Crystal, Symmetry, System, measured, Theory, Result
C2H6Cd, P21/c, at 2 GPa, -, r²SCAN+D3(BJ), calculated smallest direct gap 4.271 eV
NiAs-type BaO, -, "(10-10) plane strained biaxially by -3%, remaining dimensions unchanged", "unstrained BaO (NaCl type, Fm-3m): smallest direct gap 3.98 eV (single crystal, 2 K, direct gap at X point)", HSE, calculated smallest direct gap 3.774 eV; strain energy 22.88 meV/atom; mean in-plane stress σ_∥ (positive = tensile) -6.083 GPa